DFT results

BaSrLiReO6 (No. 216) was studied in PBE, where its computed largest spacing between adjacent energy levels near the Fermi level equals 1.748 eV and its computed energy of the lowest unoccupied state relative to the highest occupied state equals 1.748 eV. Within PBE, the (010) surface of TaNb2CN2 (Imm2) (8.8 Å film) is found to have a mean NN distance of 2.148 Å, a geometric slab thickness excluding atomic radii of 7.090 Å and a minimum interatomic distance of 2.055 Å.